First-principles data

Calculations on Ge5PbSe5SnTe2 in No. 44 with r2SCAN yield an average distance from Pb to its 4 nearest neighbors of 2.992 Å.

With r2SCAN, we obtain for Cu4GeHg2PbS6Se2 in No. 8 an average distance from Pb to its 4 nearest neighbors of 2.582 Å and an average distance from Ge to its 4 nearest neighbors of 2.321 Å.